When Pt2AgCu2 (I4mm) is calculated with EAM (force field), the lowest zone-centre optic mode frequency (negative when imaginary) is 73.46 cm-1.

We ran PBEsol on Ti3VSiC2 (Cmcm, No. 63) and found that its lowest zone-centre optic mode frequency (negative when imaginary) is 139.6 cm-1.